Computed values

DFT (PBE) run on B₄C₄MgPb (P2/m) finished: ⟨d_NN⟩ (Pb site, 14-fold coordination) = 2.907 Å